Calculated properties

According to r2SCAN+rVV10, Ca2 Se4 Zr1 [Pbam, no. 55] has a √⟨u²⟩ per Cartesian component for Ca at 298 K of 0.122 Å, a √⟨u²⟩ per Cartesian component for Zr at 298 K of 0.123 Å and a √⟨u²⟩ per Cartesian component for Se at 298 K of 0.098 Å.